- PbCl2-type tin dichloride: LAK enthalpy of formation -1.27 eV atom⁻¹; vs measured: formation enthalpy -325.1 kJ/mol (298 K)